Simulation summary

According to r2SCAN, L12 TiCo3 (Pm-3m) (no spin) has a heat of formation of -0.06 eV atom⁻¹.

At the r2SCAN level, Co6Ni (No. 148) shows a heat of formation of 0.01 eV atom⁻¹.